Simulation summary

We ran r2SCAN on an N dangling bond (back-bonded to two Si) near the SiO2/Si3N4 interface (4.9 Å into the amorphous Si3N4 from interface 1, total charge +1, reaction: N-H → bare N + H on a nearby anion) (remark: one path at one site in one model; not checked against measurements) and found that its energy of the transition state relative to the neutral passivated site alone and a hole at the valence edge of amorphous Si3N4 is 2.41 eV.